Calculated properties

NH3* → NH2* + H* on ethylbenzene-precovered Mo(110) (1.7 molecules/nm²), 1.75 nm² cell, PhEt: ethylbenzene by r2SCAN+rVV10//rev-vdW-DF2 (remark: the same calculation in rev-vdW-DF2 missed its lab check on clean surfaces' barriers; the search may have missed a lower arrangement of the layer; any barrier to entering the layer is left out) => energy of the activated complex relative to the reactant in the gas phase -0.22 eV
t-ZrO2:La (P42/nmc) with 18.8% La on the cation sublattice and 4.69% charge-compensating V_O on the O sublattice, 0 GPa, Zr26La6O61 quasirandom supercell, single configuration by GGA-PBEsol (remark: the same calculation in r2SCAN+rVV10 missed its lab check; the tetragonal cell is distorted, and is tetragonal only on average; nearer to cubic than to tetragonal) => εr^S (static, mean) 33.6, smallest principal value of εr^S (static) 29.4, intermediate principal component of the static permittivity tensor (clamped) 31.4, largest principal static relative permittivity ε^S 40.0
a bilayer of WSSe (S-W-Se from the bottom) on MoSSe (S-Mo-Se from the bottom) in AbA BcB stacking, sites lettered from the bottom, anions in capitals, strained to a common lattice by rev-vdW-DF2 (remark: not checked against measurements) => electrostatic potential difference (vacuum above minus vacuum below) 1351.4 mV, rigid-layer shear mode frequency 18.8 cm^-1, rigid-layer LBM frequency 30.3 cm^-1
C-substituted HfO2 (monoclinic, P21/c) with a C cation fraction of 6.25%, 0 GPa, Hf30C2O64 quasirandom supercell, single configuration by HSE (remark: not checked against measurements) => shortest lattice parameter of the pseudocubic cell 5.147 Å, intermediate edge length of the pseudocubic cell 5.155 Å, longest edge of the pseudocubic cell 5.309 Å